When the aqueous Si(SiH3)F2-H + HF2⁻ reaction (Si-H cleavage, Si cluster model) (with 3 extra explicit water molecules and 1 M etchant, via an associative route) is calculated with r2SCAN-D4/SMD//B3LYP-D4 (remark: this method missed its lab check), the ΔG of the product complex vs. separated reactants (25 °C) is -118.0 kJ mol⁻¹.
When the aqueous cleavage of the Si-O bond of SiF3-OB(OH)2 (a cluster model of borosilicate glass) by acid hydrolysis with H3O⁺ (3 further explicit waters, etchant at 1 mol/L, associative path) is calculated with PBE0-D3(BJ)/SMD//B3LYP-D4 (remark: this method missed its lab check; probably too high, as the hydronium must stay beside the bond), the ΔG of the product complex vs. separated reactants (25 °C) is 36.5 kJ mol⁻¹.
We ran r2SCAN-D4/SMD//B3LYP-D4 on the combined attack of HF and H3O⁺ on a VO(OH)2-OVO(OH)2 cluster representing V2O5 with V–O bond rupture in aqueous medium (3 additional explicit water molecules, 1 M preassociated etchant, incoming ligand binds to the metal first) (remark: this method missed its lab check; includes the metal's uptake of water; the metal may hold too few waters; forms with a further bridge, which can be much lower, were left out) and found that its ΔG of the product complex vs. separated reactants (25 °C) is 20.4 kJ mol⁻¹.
We ran PBE0-D3(BJ)/SMD//B3LYP-D4 on aqueous-phase rupture of the Zr–O linkage in Zr(OH)3-OZr(OH)3, a cluster mimicking ZrO2, by HF2⁻ in the presence of NH4⁺ (3 additional explicit water molecules, 1 M preassociated etchant, incoming ligand binds to the metal first) (remark: this method missed its lab check; includes the metal's uptake of water; the metal may hold too few waters; forms with a further bridge, which can be much lower, were left out) and found that its ΔG of the product complex vs. separated reactants (25 °C) is -80.1 kJ mol⁻¹.
We ran r2SCAN-D4/SMD//B3LYP-D4 on the aqueous oxidation of the Ge-Si bond of Ge(SiH3)2(OH)-SiH3 (a cluster model of SiGe) by HO2⁻ (3 further explicit waters, etchant at 1 mol/L, multistep oxidation) (remark: this method missed its lab check) and found that its ΔG of the product complex vs. separated reactants (25 °C) is -439.7 kJ mol⁻¹.
We ran ωB97M-V/C-PCM//B3LYP-D4 on the breaking of the silicon-silicon bond in Si(SiH3)(OH)2-SiH3 (a molecular model of silicon) by NH3 under aqueous conditions (with 3 extra explicit water molecules and 1 M etchant, via an associative route) (remark: this method missed its lab check) and found that its ΔG of the product complex vs. separated reactants (25 °C) is -55.7 kJ mol⁻¹.
When the rupture of the Si–N linkage of SiF3–NH2 (a molecular model of silicon nitride) by HF and H3O⁺ acting together in water (1 M pre-complexed etchant, +3 explicit H2O, associative route) is calculated with ωB97M-V/SMD//B3LYP-D4 (remark: this method missed its lab check), the ΔG of the product complex vs. separated reactants (25 °C) is -105.3 kJ mol⁻¹.
We ran ωB97M-V/C-PCM//B3LYP-D4 on the aqueous cleavage of the Sn-O bond of Sn(OH)3-OIn(OH)2(H2O) (a cluster model of an oxide of In, Ga, Zn or Sn, such as IGZO or ITO) by H3PO4 (plus 3 explicit H2O, etchant conc. 1 M, route beginning with attachment of the incoming group to the metal) (remark: this method missed its lab check; includes the metal's uptake of water; the metal may hold too few waters; forms with a further bridge, which can be much lower, were left out) and found that its ΔG of the product complex vs. separated reactants (25 °C) is -84.5 kJ mol⁻¹.
We ran PBE0-D3(BJ)/SMD//B3LYP-D4 on rupture of the Si–O linkage of SiF3-OSiH3 (a molecular model of SiO2) on attack by HF together with CH3COOH in water (1 M pre-complexed etchant, +3 explicit H2O, associative route) (remark: this method missed its lab check) and found that its ΔG of the product complex vs. separated reactants (25 °C) is 5.0 kJ mol⁻¹.
When the splitting of the germanium model compound Ge(OH)3-GeH3 at the Ge-Ge bond by the OH⁻ anion in water (with 3 extra explicit water molecules and 1 M etchant, via an associative route) is calculated with r2SCAN-D4/SMD//B3LYP-D4 (remark: this method missed its lab check), the ΔG of the product complex vs. separated reactants (25 °C) is -4.0 kJ mol⁻¹.
When the aqueous cleavage of the Si-O bond of Si(OH)2-O in the ring Si(OH)2O(Si(OH)2O)2 (a cluster model of strained SiO2) by acid hydrolysis with H3O⁺ (3 further explicit waters, etchant at 1 mol/L, associative path) is calculated with LC-ωPBE-D3(BJ)/SMD//B3LYP-D4 (remark: this method missed its lab check; probably too high, as the hydronium must stay beside the bond), the ΔG of the product complex vs. separated reactants (25 °C) is 40.8 kJ mol⁻¹.
We ran ωB97M-V/C-PCM//B3LYP-D4 on the aqueous cleavage of the In-P bond of InCl2(H2O)-PH2 (a cluster model of InP) by HBr (3 further explicit waters, etchant at 1 mol/L, its parts already together, a path on which the metal first binds the new group) (remark: this method missed its lab check; includes the metal's uptake of water; the metal may hold too few waters) and found that its ΔG of the product complex vs. separated reactants (25 °C) is -49.5 kJ mol⁻¹.